Simulation summary

r²SCAN predicts that NaCd2F5 (Cmcm) has an atomic volume of 16.6 Å³ per atom. r²SCAN predicts that Ca2Pt3Ge5 (Ibam) has a lightness (L*) of 76, an a* coordinate in CIELAB color space of 2, a color parameter b* of 3 and a CIE 1976 a,b chroma of 4.